Computed values

When Y2ScInN4 (P4/mmm, tetragonal) is calculated with PET-MAD-S 1.6 (machine-learned potential), the volume is 13 Å³ per atom.